Computed values

Formula & Space group & Case & Functional & Remark & Result \\
\hline
Ge dangling bond backed by Ge_2O, with added SH, in the interface region of HfO₂ on a Ge(001) substrate & - & bottom interface Ge(001)/HfO₂, no. 2, 0.3 Å on the Ge side & HISS & one site in one model; a lower structure may be missing; the passivant also bonds to other atoms; a nearby site is lower; a lower state of another sort isn't counted; the same calculation in HSE06 missed its lab check & thermodynamic transition level ε(+2/0) relative to the Ge valence band maximum 0.22 eV \\
cubic CSi & F-43m & interstitial hydrogen at the 30° Shockley partial with an carbon core, Burgers vector 1/6⟨112⟩, line along ⟨110⟩, glide plane (111), core structure: glide set, with its core atoms paired along the line, one defect per 12.3 Å of line & HSE06 on r2SCAN geometries & not checked against measurements & lowest-formation-energy charge state in the dislocation core, EF at midgap 0.00 e; thermodynamically stable defect charge state in bulk, midgap Fermi level 1 e; core-site defect level (0/-1) above bulk Ev 1.67 eV; charge transition level ε(+1/-1) in the bulk, relative to the VBM 1.75 eV \\
Cp2MoH2_ads → CpMoH2_ads + Cp_ads on Mo(110) precovered with 11.4 nm⁻² of O & - & cell cross-section 1.75 nm^2 & RPBE//rev-vdW-DF2 & an adsorbate's ring lies on the surface, and has nearly left its metal; the layer has a lower arrangement that the search missed; the barrier may be far too high, as the path may not begin at the reactant's lowest pose; the saddle has no imaginary mode on a rigid slab; the layer rearranges into a higher form than its reference, and a lower one may exist; the reactant is unbound in this method, so this means little & forward activation barrier from the adsorbed reactant 0.84 eV \\
Ti/Cu(100) (single adatom, 1.5% biaxial tensile strain) & - & - & transition-state theory on PBEsol with r2SCAN+rVV10's prefactor & not checked against measurements; the prefactor is assumed, and may be tenfold off & per-path rate constant for adatom exchange with a surface atom at 25 °C 610 s⁻¹; per-path rate constant for adatom exchange with a surface atom at 100 °C 56000 s⁻¹; per-path rate constant for adatom exchange with a surface atom at 250 °C 9.5e+06 s⁻¹; per-path rate constant for adatom exchange with a surface atom at 400 °C 1.6e+08 s⁻¹ \\
hexagonal BN & - & defect pair of carbon replacing nitrogen and a boron antisite on the nitrogen site, at the experimental lattice parameters, charge state +3 & r²SCAN & - & atoms-in-molecules (AIM) charge of one boron atom 0.9 Å from the defect's center 2.04 e; atoms-in-molecules (AIM) charge of one boron atom 1.4 Å from the defect's center 2.04 e; atoms-in-molecules (AIM) charge of one nitrogen atom 1.8 Å from the defect's center -2.27 e; atoms-in-molecules (AIM) charge of one boron atom 2.2 Å from the defect's center 2.15 e; atoms-in-molecules (AIM) charge of one nitrogen atom 2.2 Å from the defect's center -2.25 e; atoms-in-molecules (AIM) charge of one boron atom 2.3 Å from the defect's center 1.60 e \\
a-In-Zn-O (cation ratio In:Zn = 2:1) & - & O atom (bonded to 3 In and 1 Zn; 3.56 Å from the defect) at an O vacancy (charge +2; the missing O was bonded to 1 In and 3 Zn; nearest metals Zn at 1.9 Å, Zn at 2.3 Å, Zn at 2.4 Å, In at 2.5 Å and In at 3.3 Å) & r²SCAN & such values missed their lab check; a learned potential made the glass & ¹⁷O C_Q -1.52 MHz; asymmetry parameter η of the electric field gradient tensor 0.68 \\
diamond (C) & - & gold on a lattice site, q = 0, S = 3/2, approximately Td symmetry & r2SCAN on HSE06 geometries & - & total spin population on the Au atoms 0.62 electrons; total spin population on the C atoms 2.38 electrons \\
Si₂Cl₆ on the GaN(0001) surface with 3/4 ML OH and 1/4 ML H₂O on the top Ga atoms & - & molecular adsorbate, areal density 0.95 nm⁻² & r2SCAN+rVV10 & not checked against measurements; partly dissociated, with a bond stretched by over 18%; the slab has an unscreened polarization field; the surface is metastable, as it has a lower form; at best metastable, as a reacted form is lower in r2SCAN+rVV10; a bond of the surface opens & adsorption energy E_ads (negative = exothermic) -0.98 eV \\
C substituting for Si at the metastable form of the coincidence interface of Si-terminated NiSi2(111) with N-terminated TiN(111) & - & A = 0.88 nm² per solute, coincidence lattice of 7:12 surface meshes, azimuthal rotation 10.9°, TiN strained by -2.8% and -2.8% & GGA-PBEsol & the same calculation in r2SCAN missed its lab check; an idealized interface, with no sites tried inside the TiN; the clean interface may be only metastable; the conductor would break within itself first; the fracture surfaces are metastable & ΔW_sep per solute atom (Rice-Wang), solute on the NiSi₂ fracture surface, negative for embrittlement 0.13 eV \\
gaseous SeMe(NEt2)⁺ & - & doublet, cation of: (diethylamido)(methyl)selenium & ωB97X-D3(BJ) & the ion is at best metastable & zero-point energy correction 4.859 eV \\
hexagonal Ru & P6₃/mmc & Mo randomly substituted for Ru, 6.2 for every 100 atomic sites of the perfect crystal & r2SCAN on PBEsol geometries & - & N(EF) 0.74 states/(eV atom) \\
O vacancy near the interface of SiO₂ on the polar faces of Al₀.₂₅Ga₀.₇₅N & - & 1.0 Å deep in a-SiO₂ beyond interface no. 1 (metal-polar Al₀.₂₅Ga₀.₇₅N(0001)) & r²SCAN & one site in one model; shallow levels aren't counted; includes a wider rearrangement of the stack & equilibrium trap charge state with the Fermi level at Ev of Al₀.₂₅Ga₀.₇₅N 2 e; q (EF at Al₀.₂₅Ga₀.₇₅N CBM) 0.00 e \\
alpha-cristobalite SiO₂ (101) surface carrying 4.9 × 10¹⁴ single silanols/cm² & - & band of the Si-O stretch of OH bonded to Si (mixed with the motion of the slab's own bonds; the higher in wavenumber of 2 such; 2 modes per cell) at the reacting site after the step O-HfCl3* + H2O → O-HfCl2(OH)* + HCl (earlier: HfCl4 binds at O-H and loses Cl as HCl), supercell cross-section 1.6 nm² & GGA-PBEsol & not checked against measurements; the product may have lower forms & IR intensity per cell from the dynamic dipole normal to the surface 280 km/mol \\
Ti3SiC2 & P63/mmc & Li migration by the vacancy mechanism, on Si's site, paired with a vacancy of Si & RPBE on r2SCAN geometries & not checked against measurements; activation energies built on it missed their lab check & Em in the (001) plane 0.84 eV; maximum saddle-point energy of the dopant-moving jumps, with the lowest dopant–vacancy pair as zero 0.84 eV \\
hydroxyl-terminated hexagonal La₂O₃(0001) with a surface OH density of 10.0 nm⁻² & - & gain peak (mostly the antisymmetric C-H stretch of CH3 bonded to Si) in the infrared difference spectrum (after less before, reacting groups only, field normal to the surface, 20 cm-1 line width) of the step O-H* + SiMe3(NMe2) → O-SiMe3* + HNMe2, supercell cross-section 1.2 nm² & r2SCAN+rVV10 & not checked against measurements; one of several forms of this termination; the product may have lower forms & gain in integrated IR intensity per cell, taken as that of one line of matching height 28 km/mol \\
missing In atom near the HfO₂/InAs(001) interface, In-terminated on the InAs side & - & within the InAs layer, 0.2 Å from its lower (001) face (cation-terminated) adjoining HfO₂ at interface 2, first shell 2 As + 3 O & HISS & one site in one model; includes a wider rearrangement of the stack; the defect moves or rebonds away from this site; not converged with the cell's size; the same calculation in HSE06 missed its lab check & Hubbard U of the defect level, U_eff, with q = -2 as the middle charge state 0.04 eV \\
ordered Hf₀.₅Zr₀.₅O₂ & Pc & defect pair of aluminum replacing zirconium and aluminum replacing hafnium, polar orthorhombic phase, Hf and Zr in alternate (001) planes, charge -1, spin 1/2, about C1 symmetry, nucleus: Al with 6 O at 1.90 to 2.16 Å, part of the defect, 4.28 Å from the atom with the most spin & HSE06 & this charge is never the stable one; the isotropic part lacks core polarization & principal ²⁷Al hyperfine coupling of smallest magnitude -0.31 MHz; principal ²⁷Al hyperfine coupling of second-largest magnitude 0.34 MHz; principal ²⁷Al hyperfine coupling of largest magnitude -0.34 MHz \\
Si–H bond-breaking reaction of SiGe with HF in aqueous media (cluster model: SiH(GeH₃)(OH)–H) & - & 1 M etchant, 3 more waters treated explicitly, associative channel & B3LYP-D4/C-PCM & this method missed its lab check & ΔG at 25 °C from the lower to the upper of the two points defining the ωB97M-V barrier 77.6 kJ/mol \\
cubic O₃Y₂ & Ia-3 & cobalt replacing yttrium, charge +2, spin 3, on the Y site with 6 O at a mean 2.28 Å, about C1 symmetry, nucleus: O with 1 Co at 1.85 Å and 3 Y at 2.47 to 2.59 Å, 1.85 Å from the atom with the most spin & DD-PBE0 on HSE06 geometries & a lower, rearranged state exists & ¹⁷O Fermi contact term -12.5 MHz; axial component of the ¹⁷O hyperfine tensor, (A∥ − A_iso)/2 -2.19 MHz; oxygen-17 quadrupole coupling constant (QCC) -3.34 MHz; spin density integrated over the atom's Voronoi cell 0.419 electrons \\
aqueous HF₂⁻ attack on the Si-H bond in SiH(CH₃)₂-H as a cluster model of hydrogen-rich SiC or SiCO & - & adduct-free direct pathway, 1 M etchant, 3 added explicit waters & ωB97M-V/C-PCM//B3LYP-D4 & this method missed its lab check; the change with temperature is unreliable & log10 k (Eyring, per bond, k in s⁻¹, 80 °C, 1 M etchant) -2.1 \\
Ga in place of one Co atom 1.9 Å below the Co/Si-terminated CoSi2(110) surface & - & - & rev-vdW-DF2 & metastable, as a structure with a displaced host atom lies lower & z(Ga) − z(top atoms of clean surface) -1.77 Å; displacement Δr of Ga from its nominal lattice site 0.16 Å; closest gallium–silicon contact distance 2.51 Å; QTAIM charge of Ga -0.32 e; largest shift in a host atom's position 0.41 Å \\
MgZn3Se4 & P-43m & B on Zn's site, an ordered alloy, with the pure elements as reservoirs & r2SCAN with HSE06 band edges & not checked against measurements & formation energy (EF = Eg/2) 2.60 eV; equilibrium charge state for a mid-gap Fermi level 1 e \\
a-Ga-Zn-O (Ga:Zn = 1:1) containing an O_i defect & - & where the defect of charge 0 is a peroxide species, first O coordinated to Ga at 1.93 Å and Zn at 2.02 Å, second to Zn at 1.96 and 1.96 Å & HSE06 & a learned potential made the glass; not checked against measurements, and a related check on crystals missed; one site in one model; may include the glass's own relaxation & (0/2-) thermodynamic transition level above the valence band edge 1.71 eV \\
MgO & Fm-3m & Sc on Mg's site next to a vacancy of O, charge 0, spin 1/2, about C2v symmetry, nucleus: O with 6 Mg at 2.09 to 2.13 Å, 3.61 Å from the atom with the most spin, mean of 4 alike & r2SCAN on HSE06 geometries & in a test radical the isotropic part was over 25% off the all-electron value & ¹⁷O Fermi contact term -12.9 MHz; axial component of the ¹⁷O hyperfine tensor, (A∥ − A_iso)/2 -1.38 MHz \\